First-principles data

Within r2SCAN on HSE06 geometries, an interstitial Co atom in diamond cubic silicon in Fd-3m, cubic (charge +1, spin 1, about Td symmetry, nucleus: Si with 4 Si at 2.36 to 2.39 Å and 1 Co at 2.74 Å, 2.74 Å from the atom with the most spin, mean of 6 alike) is found to have a N↑ − N↓ in the atom's Voronoi cell of -0.004 electrons.

the gas-phase reaction Zn(C2H5)(hfac) → Zn(C2H5) + hfac (hfac: hexafluoroacetylacetonate) was studied in PBE0-D3(BJ) (remark: not checked against measurements), where its molar reaction enthalpy at 298 K equals 419.0 kJ mol⁻¹ and its reaction entropy at 298 K and 1 bar equals 200 J/(mol K).

the reaction Ta(NH2)F5* → Ta(NH2)F4* + F* on N-terminated ε-TaN(10-11) was studied in r2SCAN+rVV10//rev-vdW-DF2 (remark: the same calculation in rev-vdW-DF2 missed its lab check; a bond is so stretched that an adsorbate may be little more than its pieces; the path may not begin at the reactant's pose; the saddle is mainly another motion than the bond's breaking), where its forward barrier Ea,fwd, referenced to the adsorbed reactant equals 0.24 eV.

Within rev-vdW-DF2//r2SCAN+rVV10, adsorbed CF2 on fluorinated bixbyite-phase Y2O3(111) with a bridging F density of 3.1 nm⁻² (molecularly adsorbed at 0.52 per nm²) (remark: not checked against measurements; at best metastable, as a reacted form is lower in r2SCAN+rVV10) is found to have a ΔE_ads (negative means binding) of -2.06 eV.

Within rev-vdW-DF2, AlH2(dmap) adsorbed on Al-terminated θ-CuAl2(001) (dmap: 1-dimethylamino-2-propoxide) is found to have a shortest Al–Cu bond length between adsorbate and surface of 2.61 angstrom, a shortest adsorbate-surface Al-Al bond length of 2.61 angstrom, a shortest O–Al bond length between adsorbate and surface of 1.88 angstrom, a shortest H–Al bond length between adsorbate and surface of 1.71 angstrom, a maximum C–C bond distance in the adsorbate of 1.53 angstrom and a d(Al–O) in the adsorbate of 1.89 angstrom.

An unsupported (110) film with a thickness of 2.33 nm, made of AlIr in Pm-3m, cubic (11 ML, T = 300 K, I ∥ [001], atomic-sphere projection) was studied in r2SCAN, where its ballistic conductance projected onto layer 1 from the top (Al + Ir), normalized to the total equals 17.2 %, its ballistic conductance projected onto layer 2 from the top (Al + Ir), normalized to the total equals 11.0 %, its ballistic conductance projected onto layer 3 from the top (Al + Ir), normalized to the total equals 7.5 %, its ballistic conductance projected onto layer 4 from the top (Al + Ir), normalized to the total equals 5.7 %, its ballistic conductance projected onto layer 5 from the top (Al + Ir), normalized to the total equals 5.7 % and its ballistic conductance projected onto layer 6 from the top (Al + Ir), normalized to the total equals 5.9 %.

Within HSE06 + transition-state theory with r2SCAN prefactors, interstitial H in a-InGaZnO4 cooled at a rate of 270 K ps⁻¹ (168-atom cell, configuration 7) (remark: a learned potential made the glass; the activation energy is too high, to judge by measurements) is found to have a log₁₀ Dq (cm² s⁻¹), q = +1, at 100 °C of -18.1, a log₁₀ Dq (cm² s⁻¹), q = +1, at 200 °C of -14.4, a log₁₀ Dq (cm² s⁻¹), q = +1, at 300 °C of -12.0 and a log₁₀ Dq (cm² s⁻¹), q = +1, at 400 °C of -10.4.

a 3-atom Pd cluster on Ru(0001), with a quarter layer of O in hcp hollows (2×2) (lowest form found, unreacted with the surface) was studied in PBEsol (remark: the same calculation in r2SCAN+rVV10 missed its lab check; rests on an intact structure that is metastable against reacting with the surface), where its cluster binding energy per atom vs. separated adatoms on the surface (positive = bound) equals 0.19 eV, its binding energy of one atom to the rest of the adsorbed cluster, relative to an isolated adatom (positive if bound) equals 0.45 eV, its energy per atom relative to the bulk metal equals 0.58 eV and its binding energy per atom relative to free atoms (positive = bound) equals 3.86 eV.

The reaction C2H4(g) → C2H4* (addition to dangling bonds; one C atom bonds to each site) at two neighbouring atoms of a step's edge (bare Si and bare Si) on otherwise H-covered 4H-SiC(000-1) with bilayer steps (2.62 nm² cell) was studied in rev-vdW-DF2//r2SCAN+rVV10 (remark: not checked against measurements; a structure isn't fully relaxed; its electronic state is in doubt), where its ΔE_rxn from the separated reactants to the product equals -3.43 eV.

Within HSE06 on r2SCAN geometries, a Ga atom (bonded to 5 O; 3.79 Å from the defect) at an O vacancy holding one H (charge -1; as H on metal; the missing O was bonded to 3 Ga; nearest metals Ga at 1.6 Å, Ga at 1.9 Å, Ga at 2.4 Å, Ga at 3.2 Å and Ga at 3.5 Å) in amorphous Ga2O3 (remark: such values missed their lab check; a learned potential made the glass; metals trap two of the electrons, and in HSE06 such forms are almost never as stable as charge +1) is found to have a quadrupole interaction constant C_Q of the ⁷¹Ga nucleus of 29.6 MHz.

the first transition state in the aqueous cleavage of the Si-H bond of SiH(SiH3)2-H (a cluster model of silicon) by H2F3⁻ (3 further explicit waters, etchant at 1 mol/L, associative path; at this point: Si-F forms and 2 H transfers) was studied in ωB97M-V/SMD//B3LYP-D4, where its Si(central)–H(leaving) Wiberg index equals 0.92, its intrinsic atomic orbital (IAO) charge on the Si center equals 0.40 e, its charge of the departing H atom in the intrinsic atomic orbital basis equals -0.15 e and its Wiberg index of the developing Si···F bond equals 0.18.

An In atom (bonded to 5 O and 1 H; to 5 O without the defect; 2.16 Å from the defect) at interstitial H (charge -1; as H on metal; nearest metals Ga at 1.6 Å, In at 2.2 Å, Ga at 3.0 Å, Zn at 3.0 Å and Ga at 3.3 Å) in amorphous In-Ga-Zn oxide (In:Ga:Zn = 2:3:1) was studied in r2SCAN (remark: not checked against measurements; a learned potential made the glass; usually not the lowest form at this charge; includes a lasting rearrangement of the glass; without the cell's charged background, about 0.2 eV higher per unit of positive charge; with the core hole its sign may differ), where its initial-state In 1s core-level binding energy shift relative to the In average in the defect-free film equals 0.09 eV and its initial-state In 1s core-level shift (CLS) from the same atom's binding energy in the pristine structure equals 0.12 eV.

Within r2SCAN, I diffusing interstitially in Ir (iridium) in Fm-3m, cubic (I displaces a lattice Ir atom and takes its site en route, highest-energy transition state for three-dimensional diffusion, I with 4 Ir nearest neighbors, host Ir off-lattice) is found to have a ħω of I (softer of two modes perpendicular to the path, fixed host) of 36 meV and an upper local-mode energy ħω_⊥ of iodine transverse to the path (frozen host) of 37 meV.

InGaZnO4:Ti (R3m, 25% substitution on the Ga site, [Ti] = 3.1×10²¹ cm⁻³) (Ga and Zn on separate crystal planes, periodically arranged neutral dopants, cell fixed to the undoped r2SCAN one, spin-orbit interaction omitted) was studied in LAK on r2SCAN geometries (remark: not checked against measurements; dopant states pin the Fermi level, so the carrier count is an estimate), where its shift of the valence band maximum on doping, referenced to the host atomic cores equals -0.122 eV, its unfolded spectral weight of the valence band maximum equals 97 %, its Ti character of the VBM equals 1.0 %, its spin splitting at the top of the valence band (E_minority − E_majority) equals 0.006 eV, its CBM energy of the doped crystal relative to the pristine CBM, after alignment at the host cores equals 0.198 eV and its remaining spectral weight at the bottom of the conduction band equals 94 %.

the gas-phase dissociative ionization e⁻ + POBr → PBr + O⁺ + 2 e⁻ was studied in r2SCAN-D4//ωB97X-D3(BJ) (remark: not checked against measurements), where its 0 K thermochemical threshold energy equals 20.06 eV.

Within ωB97X-D3(BJ), gaseous RhCp(C4H6)⁻ (doublet, anion of: (butadiene)(cyclopentadienyl)rhodium) (remark: the ion is at best metastable) is found to have a q_Hirshfeld(Rh) of 0.25 e, a Hirshfeld charge on the Cp ligand of -0.58 e, a Hirshfeld charge on the butadiene ligand of -0.67 e, an unpaired spin population on rhodium from Hirshfeld analysis of 0.62, a Hirshfeld spin on Cp of 0.13 and a Hirshfeld spin population on the butadiene ligand of 0.25.